Computed values

crystal & symmetry & theory & result \\
\hline
Si$_3$C$_2$ & Imm2 & DFT-r2SCAN & theoretical density 3.046 g/cc; ⟨d$_{NN}$⟩ 1.939 Å; lattice parameter a 3.148 Å; b-axis lattice constant 16.39 Å; lattice constant c 4.576 Å; average distance from Si to its 2 nearest neighbors 1.969 Å \\
Y$_2$Au$_2$Hg$_3$ & C2/m & DFT-r2SCAN & theoretical density 12.23 g/cc; ⟨d$_{NN}$⟩ 2.903 Å; lattice parameter a 9.935 Å; b-axis lattice constant 4.550 Å; lattice constant c 7.389 Å; β angle of the conventional unit cell 107.5 degrees \\
La$_2$Ir$_2$Al$_2$Ga & C2/m & DFT-r2SCAN & theoretical density 8.939 g/cc; ⟨d$_{NN}$⟩ 2.688 Å; lattice parameter a 10.75 Å; b-axis lattice constant 4.170 Å; lattice constant c 7.359 Å; β angle of the conventional unit cell 117.7 degrees \\
ordered Ba$_{0.25}$Sr$_{0.75}$InP & I4mm & DFT-PBEsol & theoretical density 4.733 g/cc; ⟨d$_{NN}$⟩ 2.662 Å; lattice parameter a 6.132 Å; lattice constant c 18.35 Å; average distance from Sr to its 5 nearest neighbors 3.066 Å; average distance from Ba to its 5 nearest neighbors 3.076 Å \\
Ti$_3$Ni$_3$PtBi$_4$ & Cm & DFT-HSE06 & theoretical density 10.14 g/cc; ⟨d$_{NN}$⟩ 2.555 Å; lattice parameter a 8.579 Å; b-axis lattice constant 8.615 Å; lattice constant c 7.322 Å; β angle of the conventional unit cell 125.2 degrees \\
ordered In$_{0.25}$Al$_{0.75}$P$_{0.5}$Sb$_{0.5}$ & C2 & DFT-r2SCAN & theoretical density 4.036 g/cc; ⟨d$_{NN}$⟩ 2.478 Å; lattice parameter a 13.10 Å; b-axis lattice constant 5.919 Å; lattice constant c 5.933 Å; β angle of the conventional unit cell 116.3 degrees \\
ordered Al$_{0.75}$Ga$_{1.25}$NP & P1 & DFT-HSE06 & theoretical density 4.180 g/cc; ⟨d$_{NN}$⟩ 2.039 Å; lattice parameter a 6.030 Å; b-axis lattice constant 6.996 Å; lattice constant c 7.023 Å; avg. NN distance (Ga) 1.996 Å \\
Pd$_2$Ag$_2$Zn & I4/mmm & DFT-r2SCAN & theoretical density 10.62 g/cc; ⟨d$_{NN}$⟩ 2.688 Å; average distance from Ag to its 12 nearest neighbors 2.884 Å \\
Ga4SbAs3 & Amm2 & DFT-r2SCAN & theoretical density 5.075 g/cc; ⟨d$_{NN}$⟩ 2.476 Å; lattice parameter a 4.097 Å; b-axis lattice constant 9.877 Å; lattice constant c 10.11 Å; average distance from As to its 4 nearest neighbors 2.483 Å \\
Cs2InBr5 & I4mm & DFT-r2SCAN & theoretical density 3.849 g/cc; ⟨d$_{NN}$⟩ 2.912 Å; lattice parameter a 8.083 Å; lattice constant c 10.30 Å; avg. NN distance (Br) 2.627 Å \\
BaGa$_2$Te$_4$ & Cccm & DFT-r2SCAN & theoretical density 5.180 g/cc; ⟨d$_{NN}$⟩ 2.774 Å; lattice parameter a 6.791 Å; b-axis lattice constant 12.16 Å; lattice constant c 12.22 Å; average distance from Ba to its 8 nearest neighbors 3.620 Å \\
Hf3ZrN4O2 & Amm2 & DFT-HSE06 & theoretical density 6.896 g/cc; ⟨d$_{NN}$⟩ 2.015 Å; lattice parameter a 5.626 Å; b-axis lattice constant 5.626 Å; lattice constant c 10.88 Å; average distance from Zr to its 5 nearest neighbors 2.110 Å \\
Mg2Al3GaS4Se4 & P1 & DFT-HSE06 & theoretical density 3.179 g/cc; ⟨d$_{NN}$⟩ 2.332 Å; lattice parameter a 6.571 Å; b-axis lattice constant 6.623 Å; lattice constant c 8.001 Å; average distance from Ga to its 4 nearest neighbors 2.350 Å \\
MgCuAgZn$_6$ & Cm & DFT-PBEsol & theoretical density 7.547 g/cc; ⟨d$_{NN}$⟩ 2.653 Å; lattice parameter a 8.652 Å; b-axis lattice constant 3.762 Å; lattice constant c 8.357 Å; β angle of the conventional unit cell 108.0 degrees \\
Ag$_3$Au$_3$In$_2$ & C2 & DFT-r2SCAN & theoretical density 12.92 g/cc; ⟨d$_{NN}$⟩ 2.911 Å; lattice parameter a 5.993 Å; b-axis lattice constant 16.41 Å; lattice constant c 5.981 Å; β angle of the conventional unit cell 91.18 degrees \\
Pd$_6$MgIn & Cmmm & DFT-r2SCAN & theoretical density 10.28 g/cc; ⟨d$_{NN}$⟩ 2.780 Å; lattice parameter a 5.731 Å; b-axis lattice constant 7.633 Å; lattice constant c 5.741 Å; average distance from In to its 12 nearest neighbors 2.819 Å \\